Task: estimate the HSE06 result for trigonal AgTi2TaS6 (space group P-31m, trigonal).
Answer: calculated band gap 0.00 eV

Task: estimate the an optimally tuned hybrid with spin-orbit coupling result for cubic antiperovskite Li3OI.
Answer: calculated band gap 6.11 eV